Calculated properties

When a Ga dangling bond (backed by three N) with added F near the interface of SiO2 on the polar faces of GaN (SiO2/GaN interface 1, gallium-polar (0001) orientation of the GaN, 0.7 Å into the GaN) is calculated with DFT (r2SCAN) (remark: one site in one model; the site was built around H, so may be tight; a lower structure may be missing; not checked against measurements), the passivation reaction energy (negative if exothermic) exchanging atoms with F2 molecules (Fermi level at mid-gap of GaN) is -3.42 eV and the passivation reaction energy (negative if exothermic) from HF, releasing 1/2 H2 (Fermi level at mid-gap of GaN) is -0.60 eV. When a Si atom (in C4H12NSi; bonded to N and 2 C, and to O of the surface) of reacted SiMe3(NMe2) (split into C4H12NSi (on Ir and O) and CH3 (on O)) on Ir(111)-(2×2) with 0.25 ML of O in fcc sites (θ = 0.98 nm⁻²) is calculated with r²SCAN+rVV10 (remark: other products may be lower), the bond length Si-N is 1.81 Å, the shortest bond length Si-C is 1.85 Å, the longest bond length Si-C is 1.87 Å, the bond length Si-O (to the surface) is 1.67 Å and the height above the adsorbate-free surface's top heavy atom is 2.0 Å.